Simulation summary

formula	space group	theory	result
Al1 C2 In1 Ta4	P-6m2	r2SCAN meta-GGA	elastic constant (C11) 341 GPa; elastic constant (C12) 115 GPa; elastic constant (C13) 137 GPa; elastic constant (C33) 329 GPa; elastic constant (C44) 139 GPa
C₁₀H₁₀Cl₂N₂	C2/c	r2SCAN meta-GGA	r2SCAN gap without the coupling 2.10 eV
Ba1 Ga1 Li1 Sb2	I-4m2	r2SCAN+rVV10	volume 27.6 Å³/atom
La3Zn2Al3	Cmcm	r2SCAN meta-GGA	elastic constant (C11) 108 GPa; elastic constant (C12) 32.9 GPa; elastic constant (C13) 27.6 GPa; elastic constant (C22) 98.8 GPa; elastic constant (C23) 22.8 GPa; elastic constant (C33) 109 GPa
ZnMoO4	P2/c	r2SCAN meta-GGA	mean Bader basin volume (Zn) 8.7 Å³; mean Bader basin volume (Mo) 8.7 Å³; mean Bader basin volume (O) 12.0 Å³
Cd1 I1 O6 Sc1	P-31c	r2SCAN meta-GGA	theoretical band gap 2.52 eV
As2 Ba1 Ca1 Pd2	P-3m1	r2SCAN meta-GGA	colour CIELAB (L*) 67; colour CIELAB (a*) 11; colour CIELAB (b*) -3; colour CIELAB (C*) 11
Bi1 Se3 Y1	R3m	r2SCAN+rVV10	mean Bader basin volume (Y) 15.4 Å³; mean Bader basin volume (Bi) 24.4 Å³; mean Bader basin volume (Se) 34.3 Å³
Ga3 Zn7	C2/m	r2SCAN meta-GGA	shear modulus 24.4 GPa; Young's modulus 65.8 GPa; Poisson ratio 0.35; density 7.05 g/cm³; hydrostatic bulk modulus 63.8 GPa; universal anisotropy index 6.9
La2Pd3AgGe4	P-4m2	r2SCAN meta-GGA	mean Bader charge (La) 1.60 e; mean Bader charge (Pd) -0.77 e; mean Bader charge (Ag) -0.32 e; mean Bader charge (Ge) -0.14 e
B1 Ga1 H5 N1 O9 P2	P2₁/c	r2SCAN meta-GGA	bulk over shear modulus 1.59; longitudinal sound speed 5.90 km/s; transverse sound speed 3.45 km/s; mean sound speed 3.83 km/s; Debye temperature 537 K; minimum lattice thermal conductivity 1.6 W/(m K)
Ba9 Bi3 N2	P-3m1	r2SCAN+rVV10	states at the Fermi level per eV per atom of its element (Ba 5d) 0.72; states at the Fermi level per eV per atom of its element (Bi 6s) 0.015; states at the Fermi level per eV per atom of its element (Bi 6p) 0.070; states at the Fermi level per eV per atom of its element (N 2p) 0.014